Simulation summary

orthorhombic VCrC in No. 43 by DFT-r2SCAN -> formation energy -0.3 eV per atom
rhombohedral Sr3ZnNiO6 in No. 167 by r²SCAN+U -> formation energy -2.3 eV per atom
Na2SbF5 in P212121 by DFT-r2SCAN -> formation energy -2.8 eV per atom
rhombohedral RbK2In3F12 in No. 166 by DFT-r2SCAN -> formation energy -2.9 eV per atom
NaInCl2F2 in P2/c by DFT-r2SCAN -> formation energy -2.2 eV per atom
orthorhombic SrSbO2I in No. 63 by DFT-r2SCAN -> formation energy -2.1 eV per atom
monoclinic Ag4SiSe4 in No. 8 by DFT-r2SCAN -> formation energy -0.2 eV per atom
orthorhombic ScPdAl2 in No. 63 by DFT-r2SCAN -> formation energy -0.8 eV per atom
monoclinic Cs3Mg2PaS6 in No. 12 by r²SCAN+rVV10 -> formation energy -1.7 eV per atom
tetragonal ZrNi4Ge2 in No. 136 by DFT-r2SCAN -> formation energy -0.5 eV per atom
MgCu2Au6 in C2/m by DFT-r2SCAN -> formation energy -0.2 eV per atom
monoclinic Mg8AuZn2 in No. 12 by DFT-r2SCAN -> formation energy -0.2 eV per atom
triclinic MnRu2Rh9 in No. 2 by DFT-r2SCAN -> formation energy 0.0 eV per atom
tetragonal Y5ScAg4 in No. 123 by DFT-r2SCAN -> formation energy -0.2 eV per atom
tetragonal LaCr4N4 in No. 87 by DFT-r2SCAN -> formation energy -0.8 eV per atom
orthorhombic NaBaFe4As4 in No. 65 by DFT-r2SCAN -> formation energy -0.5 eV per atom
HoBe3As3 in R-3 by DFT-r2SCAN -> formation energy -0.7 eV per atom
monoclinic SrCu2(SeO3)2Cl2 in No. 4 by DFT-r2SCAN -> formation energy -1.3 eV per atom
orthorhombic BaMg2Zn3 in No. 63 by DFT-r2SCAN -> formation energy -0.2 eV per atom
orthorhombic C3H8N2O6Zn in No. 19 by r²SCAN+rVV10 -> formation energy -0.8 eV per atom
orthorhombic Zr2AtCl5 in No. 38 by r²SCAN+rVV10 -> formation energy -1.9 eV per atom
monoclinic Cs3NpSn2Te6 in No. 12 by r²SCAN+rVV10 -> formation energy -0.9 eV per atom
hexagonal V2Fe3Ge in No. 194 by DFT-r2SCAN -> formation energy -0.1 eV per atom
RhIrGaAl in P4mm by DFT-r2SCAN -> formation energy -0.8 eV per atom
monoclinic AgZnCl3 in No. 15 by r²SCAN+rVV10 -> formation energy -1.1 eV per atom
tetragonal Y5P4S in No. 87 by DFT-r2SCAN -> formation energy -2.0 eV per atom
triclinic C20H24Mo2N2O8 in No. 2 by r²SCAN+rVV10 -> formation energy -0.4 eV per atom
cubic PuRh3 in No. 221 by DFT-r2SCAN -> formation energy -0.5 eV per atom; vs expt.: formation enthalpy -198 kJ/mol (298 K, Knudsen effusion mass spectrometry)
rhombohedral HfTa(PO4)3 in No. 161 by DFT-r2SCAN -> formation energy -2.9 eV per atom
orthorhombic Ge2AsTe3 in No. 71 by r²SCAN+rVV10 -> formation energy 0.1 eV per atom
tetragonal Y2MnRh3Ge4 in No. 115 by DFT-r2SCAN -> formation energy -0.8 eV per atom
tetragonal ordered Mg0.8Zn0.2Pt in No. 123 by DFT-r2SCAN -> formation energy -0.9 eV per atom